Simulation summary

rev-vdW-DF2 run on the reaction H2* → 2 H* on Ru(0001) precovered with 1.9 acac per nm², 1.59 nm² cell, acac: acetylacetonate (remark: this method missed its lab check on clean surfaces' barriers; an adsorbed state may be short-lived) finished: activation barrier from the adsorbed reactant = 0.15 eV
r2SCAN+rVV10//rev-vdW-DF2 run on transfer of one hydrogen atom from adsorbed Mo(NH3)I to the Mo/N-terminated β-Mo2N(001) surface to leave adsorbed Mo(NH2)I (remark: the same calculation in rev-vdW-DF2 missed its lab check) finished: activation barrier from the adsorbed reactant = 0.88 eV
r2SCAN+rVV10//rev-vdW-DF2 run on AlHI(ads) → AlH(ads) + I(ads) on Al-terminated Al3Ta(110) (remark: the same calculation in rev-vdW-DF2 missed its lab check) finished: activation barrier from the adsorbed reactant = 0.53 eV
RPBE//rev-vdW-DF2 run on C–C scission step star-C4* → CCC* + C* on the Si-terminated (111) facet of NiSi2, star-C4: three bare carbon atoms around a fourth (remark: the surface itself rearranges; the barrier may be far too high, as the path may not begin at the reactant's lowest pose) finished: activation barrier from the adsorbed reactant = 0.63 eV
RPBE//rev-vdW-DF2 run on the reaction Rh(cyclo[C(CHCH3)CHCHCHCH])(chd)* → Rh(chd)* + cyclo[C(CHCH3)CHCHCHCH]* on Rh(211), chd: 1,3-cyclohexadiene finished: activation barrier from the adsorbed reactant = 0.37 eV
optB88-vdW//rev-vdW-DF2 run on reaction Al(CH3)3* → Al(CH3)2* + CH3* on Al-terminated θ-CuAl2(001) precovered with 2.2 hfac per nm², 1.83 nm² cell, hfac: hexafluoroacetylacetonate (remark: the same calculation in rev-vdW-DF2 missed its lab check on clean surfaces' barriers; the layer rearranges into a lower form than its reference; the surface itself rearranges; counts from the reactant's rearranged layer; the search may have missed a lower arrangement of the layer) finished: activation barrier from the adsorbed reactant = 0.53 eV
rev-vdW-DF2 run on AlHCl2(ads) → AlCl2(ads) + H(ads) on the Mo(110) surface (remark: this method missed its lab check) finished: activation barrier from the adsorbed reactant = 0.11 eV, energy of the transition state relative to the gas-phase reactant = -2.49 eV
optB88-vdW//rev-vdW-DF2 run on the reaction Al(iPr-amd)Cl* → AlCl* + iPr-amd* on Al/Ni-terminated NiAl(110), iPr-amd: N,N'-diisopropylacetamidinate (remark: the same calculation in rev-vdW-DF2 missed its lab check; the saddle has no imaginary mode on a rigid slab; DFT didn't follow the whole path) finished: activation barrier from the adsorbed reactant = 1.05 eV